| crystal | space group | case | functional | calculated band gap [eV] |
|---|---|---|---|---|
| MgHgS2 | P-4m2 | ε_biax = -2% in the (001) plane | r²SCAN | 1.51 |
| Ta2AsP | Pc | - | r²SCAN | 0.00 |